{"formula": "niobium dioxide (NbO₂)", "sg": "P2₁/c", "case": "(001) facet, film thickness 7.6 Å", "xc": "GGA-PBEsol", "surface energy [J m-2]": 1.30}